DFT results

With HSE06 hybrid DFT, we obtain for AuY2Mg(110) (P4/mmm, #123) (d_slab = 5.2 Å) a density of states within about 0.2 eV of the Fermi level of 0.904 states/eV per atom.

Calculations on Nb substituting for Zn in ZnTa2O6 (P42/mnm) (1 in 4) with r²SCAN+rVV10 yield a substitution energy of 0.0 eV.

Calculations on a neutral Vac(Al) center (site 1 of 3) in Al3Ga4N5P2 (Cm, #8) (cell size N_atoms = 28) with DFT (PBEsol) (remark: doubtful) yield a net spin moment of the cell of 0.241 μB and a largest spin moment on one atom of 0.059 μB.

With HSE06 hybrid DFT, we obtain for BiAlS2 (R-3m, #166) a computed band gap of 0.0 eV.

With DFT (PBEsol), we obtain for a neutral O(i) center in ordered In0.4Ga0.4Al0.2N (Cm, #8) (30-atom cell, chemical potentials of the pure elements) a formation energy of 0.6 eV.

Calculations on Cu2Pd7 (P-31m, #162) with r²SCAN+D3(BJ)-ATM yield a density of states within about 0.4 eV of the Fermi level of 1.253 states/eV per atom.

Calculations on Rh2MnZr(110) (Fm-3m, #225) (d_slab = 4.4 Å) with PBEsol+DMFT yield a largest lasting moment of a d shell in the paramagnet of 4.005 μB and a largest instantaneous moment of a d shell of 4.097 μB.

With PBEsol+SOC, we obtain for a (001) film of NdTeCl (about 8 Å thick) (remark: doubtful: the gap is so narrow that the bands may be crossed or inverted) a computed band gap of 0.0 eV.

With HSE12, we obtain for MnSrTeO6(11-20) (P312, #149) (d_slab = 5.1 Å) a magnetic moment of 0.3 μB per atom.

With HSE06 hybrid DFT, we obtain for a neutral Vac(Co) center (site 1 of 13) in PdCo13 (Cm, #8) (Pd-rich limit, 42-atom supercell) (remark: doubtful: it includes the strain energy of another functional's geometry) a formation energy of 0.6 eV.

Calculations on the (010) surface of Ca3Zn4 (Immm) (4.4 Å film) with HSE06 hybrid DFT yield a work function of 3.0 eV.

Calculations on a Sn(Co) center in double perovskite CoFeLa2O6 (R-3, #148) (1 out of 4) with r²SCAN+rVV10 yield a computed widest gap near the Fermi level of 1.177 eV and a computed gap between filled and empty levels of 0.000 eV.

With r2SCAN meta-GGA, we obtain for Al2Sr3Ge4(110) (C2/m, #12) (d_slab = 7.9 Å) an electron affinity of 2.9 eV.

With PET-OMAD-S (machine-learned potential), we obtain for AgBaAsTe3(110) (P21/m, #11) (d_slab = 3.9 Å) a surface energy of 0.4 J/m².

Calculations on Ru2MoNb3(100) (Cmmm, #65) (d_slab = 8.9 Å) with HISS yield a work function of 4.6 eV.

With MS-B86bl, we obtain for a neutral Al(P) center (next to 4 In) in ordered In1.5Al0.5NP (P3m1, #156) (32-atom cell, chemical potentials of the pure elements) (remark: doubtful: it includes the strain energy of another functional's geometry) a formation energy of 1.8 eV.

With MACE-MPA-0 (machine-learned potential), we obtain for Na substituting for Ge in Sc5Ge3 (P63/mcm) (1 in 12) a substitution energy of 4.1 eV.

Calculations on a Sb(S) center (site 5 of 10) in Mo2NbTa2S10 (P1, #1) (1 out of 20) with r²SCAN+D3(BJ) yield a substitution energy of 2.6 eV.

Calculations on Au5Cu3 (P4/mmm) with v2-sregTM yield a density of states within about 0.2 eV of the Fermi level of 0.300 states/eV per atom.

Calculations on the (101) surface of Ta4VMn5 (P4/mmm) (8.8 Å film) with DFT (PBEsol) yield a work function of 4.0 eV.

With r2SCAN meta-GGA, we obtain for Ru3Ti2Y (P4/mmm, #123) a density of states within about 0.2 eV of the Fermi level of 0.345 states/eV per atom.

Calculations on a C(O) center (site 1 of 2) in paramelaconite (Cu4O3) (1 out of 12) with DFT (PBEsol) (remark: doubtful: it relaxed to a cell whose proportions differ from the given one's by over 8%) yield a density of states within about 0.4 eV of the Fermi level of 0.325 states/eV per atom, a spin polarisation near the Fermi level of 1.80 %, a net spin moment of the cell of 2.426 μB and a largest spin moment on one atom of 0.333 μB.

With HSEsol, we obtain for Al8C3N4 (R-3m, #166) a density of states within about 0.4 eV of the Fermi level of 0.071 states/eV per atom.

Calculations on PdLaMg2(001) (Cmcm, #63) (d_slab = 12.4 Å) with MVS yield a density of states within about 0.2 eV of the Fermi level of 0.374 states/eV per atom.

With SOGGA, we obtain for Nb4CuNiAl6 (P2/m) (remark: doubtful: it includes the strain energy of another functional's geometry) an energy of mixing from Nb2CuAl3 and Nb2NiAl3 in the R-3m structure of 0.842 meV/atom.

Calculations on Ni8Co4Fe3Mn (Pmm2, #25) with DFT-LDA yield a density of states within about 0.4 eV of the Fermi level of 1.127 states/eV per atom, a spin polarisation near the Fermi level of -14.10 % and a largest spin moment on one atom of 2.796 μB.

Calculations on Ni9TiZrY (R3m, #160) with r2SCAN meta-GGA yield a volume of 13 Å³ per atom.

With DFT-LDA, we obtain for CrGeO4(100) (I41md, #109) (d_slab = 9.3 Å) a density of states within about 0.2 eV of the Fermi level of 0.399 states/eV per atom, a spin polarisation near the Fermi level of 99.94 % and a largest spin moment on one atom of 2.447 μB.

With rev-vdW-DF2, we obtain for WV2TiN2(100) (Imm2, #44) (d_slab = 7.9 Å) a work function of 4.0 eV.

With r2SCAN meta-GGA, we obtain for a neutral As vacancy in half-Heusler ZrIrAs (F-43m) (48-atom cell) a mean outward shift of the defect site's first shell of neighbours of 0.097 Å and a largest shift of a host atom of 0.097 Å.

Calculations on PtCo4Fe4 (Imm2, #44) with HSE06 hybrid DFT yield a density of states within about 0.4 eV of the Fermi level of 0.353 states/eV per atom, a spin polarisation near the Fermi level of -47.18 % and a largest spin moment on one atom of 3.188 μB.

With r2SCAN meta-GGA, we obtain for Ti6GeSi2 (P-62m, #189) a density of states within about 0.2 eV of the Fermi level of 0.569 states/eV per atom.